Si₃C₂Ge(110) (C222₁), 9.1 Å thick / PBE / CBM depth below vacuum 4.23 eV
Al5N2P2As (R3m), (11-20) surface, 7.1 Å film / RPBE / CBM depth below vacuum 3.64 eV